Computed values

According to PBEsol ΔSCF on r2SCAN+rVV10 geometries, a Si atom (bonded to 2 F, and to O and Hf of the surface) of intact adsorbed SiF2 on hydroxylated monoclinic HfO2(-111), with 2.3 terminal OH and 2.3 bridging OH per nm² (coverage 0.76 per nm²) (remark: not checked against measurements) has a silicon 2p3/2 core-electron binding energy shift (ΔCEBE) from Si bonded to 2 F in gaseous SiF2 of -3.16 eV.

According to RPBE ΔSCF on r2SCAN+rVV10 geometries, a Si atom (bonded to N and 3 C) of intact adsorbed SiMe3(NEt2) on adsorbate-free W (110) facet (surface coverage 0.88 nm⁻²) (remark: not checked against measurements; the hole is probably overscreened in this small cell) has a core-level Si 2p3/2 binding-energy shift (relative to Si bonded to N and 3 C in gaseous SiMe3(NEt2), after adding the adsorbate-free surface's work function) of 0.24 eV.